{"formula": "gaseous chlorotrimethylsilane (SiMe3Cl)", "case": "Si atom (bonded to 3 C and Cl), isolated molecule", "xc": "r²SCAN+rVV10", "r(Si-C) [Å]": 1.86, "r(Si-Cl) [Å]": 2.08}